Computed values

- clean Al(110) + 4.4 F/nm², recoil ejection of F from the surface, single recoil event of 8.506 eV, outermost F knocked outward at 0° to the surface normal, 1 F-Al bond to the substrate, 0.90 nm² supercell at 0 K: r2SCAN molecular dynamics magnetic moment within the F's atomic spheres (at 6.01 fs) 0.00 μB, magnetic moment within the F's atomic spheres (at 13.02 fs) 0.00 μB, magnetic moment within the F's atomic spheres (at 20.02 fs) 0.00 μB, magnetic moment within the F's atomic spheres (at 30.24 fs) 0.36 μB, magnetic moment within the F's atomic spheres (at 42.34 fs) 0.44 μB, magnetic moment within the F's atomic spheres (at 55.81 fs) 0.50 μB